Calculated properties

- trisilylamine adsorbed on fluorinated rutile SnO2(110), with 4.7 terminal F and 4.7 bridging F per nm², coverage 0.78 per nm², intact: r2SCAN+rVV10 (remark: the gap nearly closes, so it's sensitive to the cell and method; at best metastable, as a reacted form is lower in r2SCAN+rVV10) closest-contact distance between adsorbate Si and surface F atoms not bonded to each other 3.14 Å, largest Si-N bond length change, adsorbed minus free molecule 0.019 Å, largest Si-H bond length change, adsorbed minus free molecule -0.010 Å